- a free-standing (011) film of 8 cation layers cut from polar orthorhombic (Pca21) ZrO2, polar axis c, with 3 H2O taken up on each face and 1 × (H⁺ taken off on the positive face and H⁺ added on the negative face) per 38 Å² cell: r²SCAN+rVV10 (remark: not checked against measurements) polar displacement in the middle of the film as a fraction of the bulk value, along the bulk displacement direction 106 %, abs. IP polar displacement, cations vs. anions, film center 0.208 Å, out-of-plane cation displacement relative to the anions at the slab centre (towards the positive face) 0.225 Å
- slab model of the orthorhombic Pca21 HfO2 (100) surface (free-standing, 12 cation layers), polar axis c, bare: r²SCAN+rVV10 (remark: not checked against measurements) polar displacement in the middle of the film as a fraction of the bulk value, along the bulk displacement direction 99 %, abs. IP polar displacement, cations vs. anions, film center 0.283 Å, unsigned cation–anion polar displacement along the film normal at mid-thickness 0.000 Å
- slab model of the orthorhombic Pca21 Hf0.5Zr0.5O2 (101) surface (free-standing, 4 cation layers), polar axis c, Hf and Zr in alternate planes, with 3 H2O taken up on each face and 1 × (H⁺ taken off on the positive face and H⁺ added on the negative face) per 37 Å² cell: r²SCAN+rVV10 (remark: not checked against measurements) polar displacement in the middle of the film as a fraction of the bulk value, along the bulk displacement direction 107 %, abs. IP polar displacement, cations vs. anions, film center 0.219 Å, out-of-plane cation displacement relative to the anions at the slab centre (towards the positive face) 0.221 Å